According to PBEsol, RbY4BiTe4 (rubidium yttrium bismuth telluride) in R3m, #160 has a smallest principal value of the phonon-limited resistivity tensor at 300 K with spin-orbit coupling (SOC) of 40.44 μΩ cm, a maximum-to-minimum directional resistivity ratio including the spin-orbit interaction of 57.36, a phonon contribution to the resistivity at 77 K (Ziman formula, spin-orbit effects included) of 11.97 μΩ cm, a temperature coefficient of the phonon-limited resistivity at 300 K with spin-orbit coupling of 0.347 % per K, a Drude relaxation time at 300 K with spin-orbit coupling of 9.3 fs and an unscreened plasma energy ħω_p (PBEsol, spin-orbit interaction included) of 2.96 eV.